Simulation summary

Task: estimate the r2SCAN meta-GGA result for a Ge dangling bond (backed by two Si and one Ge) with P in place of the Ge near the interface of SiO2 on relaxed Si0.25Ge0.75(001) (depth in Si0.25Ge0.75 = 1.4 Å, relative to interface 1) (remark: one site in one model; shallow levels aren't counted).
Answer: stable charge across the gap of Si0.25Ge0.75 0.00 e